r²SCAN+U+rVV10 predicts that Bi3NiO6 (No. 2) has a largest site-resolved magnetic moment of 1.68 μ_B, a saturation magnetization of 0.00 T and an energy of the lowest non-ferromagnetic order relative to the ferromagnetic state of -16 meV per magnetic atom.
DFT (r2SCAN) predicts that Cd6GaCr16GeAsS31 (No. 8) has a largest site-resolved magnetic moment of 2.82 μ_B, a saturation magnetization of 0.52 T and an energy of the lowest non-ferromagnetic order relative to the ferromagnetic state of 7 meV per magnetic atom.